formula & system & theory & remark & energy of the highest point on the proposed path relative to the gas-phase reactant [eV] \\
\hline
SiHI$_{2}$–H bond-breaking step SiH$_{2}$I$_{2}$* → SiHI$_{2}$* + H* on Si-terminated TaSi$_{2}$(10$\bar{1}$2) with 3.9 N(CH$_{3}$)$_{2}$ nm⁻² preadsorbed & 1.53 nm² cell & r2SCAN+rVV10//rev-vdW-DF2 & the same calculation in rev-vdW-DF2 missed its lab check on clean surfaces' barriers; the layer rearranges into a higher form than its reference, and a lower one may exist; the barrier may be far too high, as the top wasn't joined to the reactant; any barrier to entering the layer is left out; no saddle, as the path falls straight to the products & 0.15 \\